First-principles data

r2SCAN predicts that CaFeO(AsO4) in C2/c, monoclinic has a calculated smallest direct band-gap energy Eg,dir of 1.22 eV.

r2SCAN+rVV10 gives the magnesium indium selenide MgIn2Se4 in I-4, tetragonal a calculated smallest direct band-gap energy Eg,dir of 1.86 eV.

r2SCAN predicts that the uranium nitride UN2 in Fm-3m, cubic has a calculated smallest direct band-gap energy Eg,dir of 1.07 eV.

r2SCAN predicts that the scandium technetium oxide Sc2TcO5 in P42/m, tetragonal has a calculated smallest direct band-gap energy Eg,dir of 1.81 eV.

PBE predicts that KNa5O3 in P3m1 has a calculated smallest direct band-gap energy Eg,dir of 1.19 eV.

r2SCAN predicts that the sodium scandium tin fluoride NaScSnF6 in C2/c, monoclinic has a calculated smallest direct band-gap energy Eg,dir of 3.35 eV.

r2SCAN+rVV10 predicts that the thallium mercury oxide TlHgO in C2/m, monoclinic has a calculated smallest direct band-gap energy Eg,dir of 1.30 eV.

HSE06 predicts that Cd2P2Se6 in P-31c has a calculated smallest direct band-gap energy Eg,dir of 2.39 eV.